Calculated properties

Compound, Case, Functional, Remark, "Segregation energy at the most favorable site relative to the corresponding bulk TiSi2 site, negative if segregating [eV]"
Ni substituting for Ti at the (131) twin boundary in C54 TiSi2, "1.37 solute atoms per nm², with a the shortest axis and c the longest", RPBE, not checked against measurements, -0.72